DFT results

## SnSTe [#160], V_S⁰ defect (site 1 of 2), 24 atoms per supercell
r²SCAN results
near-Fermi-level density of states (DOS, window half-width ≈ 0.4 eV): 0.282 states/eV per atom

## RbPS3 [Immm], neutral S vacancy (3-fold site), 40-atom cell, from the pure elements
PET-OMat-S (machine-learned potential) results
E_f: 0.75 eV